Simulation summary

With r2SCAN molecular dynamics, we obtain for one impact of a neutral 25 eV Ar atom on Si(100)-(2×1), with one H on each dimer atom, after 3.4 exchanges per nm² of H for F (incident along the normal, on a line that passes 1.44 Å from F 1.5 Å above the top and 1.75 Å from Si at the top, slab at 0 K, depths below the host's highest atom, negative above it) (remark: one trajectory, not a mean) a depth of the projectile (at 39 fs) of -0.62 Å, a depth of the projectile (at 46.4 fs) of -0.10 Å, a depth of the projectile (at 79.4 fs) of 0.81 Å, a depth of the projectile (at 143.9 fs) of 0.17 Å, a depth of the projectile (at 190.4 fs) of -1.52 Å and a depth of the projectile (at 244.4 fs) of -3.89 Å. With r2SCAN molecular dynamics, we obtain for one impact of a neutral 50 eV Ar atom on hydroxylated monoclinic HfO2 (-111) with terminal and bridging OH densities of 2.3 and 2.3 nm⁻², after substitution of F for OH at 4.6 nm⁻² (incident along the normal, aimed at a point 0.1 Å from the highest Hf atom, on a line that passes 1.88 Å from F 0.6 Å above the top and 0.10 Å from Hf 0.4 Å below the top, slab at 0 K, depths below the host's highest atom, negative above it) (remark: the pseudopotentials make the closest collision's repulsion too high; one trajectory, not a mean) a depth of the projectile (at 0.8 fs) of -4.02 Å, a depth of the projectile (at 5 fs) of -3.37 Å, a depth of the projectile (at 9.2 fs) of -2.72 Å, a depth of the projectile (at 13.4 fs) of -2.07 Å, a depth of the projectile (at 17.7 fs) of -1.43 Å and a depth of the projectile (at 22.7 fs) of -0.93 Å.